Computed values

bare W(110) versus amorphous Si3N4 with 4.3 NH2 and 4.3 NH per nm², initial uptake of bis(cyclopentadienyl)dimethylhafnium after the inhibitor bis(dimethylamino)dimethylsilane (100 Pa; a layer with a one-molecule gap in each cell wherever it stays), precursor gas at 10 Pa by transition-state theory on optB88-vdW//r2SCAN+rVV10 (no better than guessing on published processes) (remark: r2SCAN+rVV10 missed its lab check on sticking probabilities; first steps on ideal surfaces, not a film's selectivity; one patch of a glass that a learned potential made; the limits are for a further step that takes 1 s or no time; the slab has a lower form; this approach missed its lab check on selectivity; uptake on W(110) is rough) → lower limit of log10 of the uptake rate on W(110) over that on Si3N4 (150 °C) -1.1, lower limit of log10 of the uptake rate on W(110) over that on Si3N4 (250 °C) -3.4, lower limit of log10 of the uptake rate on W(110) over that on Si3N4 (350 °C) -5.0, upper limit of log10 of the uptake rate on W(110) over that on Si3N4 (150 °C) 7.0, upper limit of log10 of the uptake rate on W(110) over that on Si3N4 (250 °C) 7.0, upper limit of log10 of the uptake rate on W(110) over that on Si3N4 (350 °C) 6.9